DFT results

HSE06 on r2SCAN+rVV10 geometries run on monolayer SnSe in the SnS structure, -2% armchair strain, transverse lattice parameter fixed, optimized from a polar starting geometry (remark: not checked against measurements) finished: calculated band gap Eg = 1.6 eV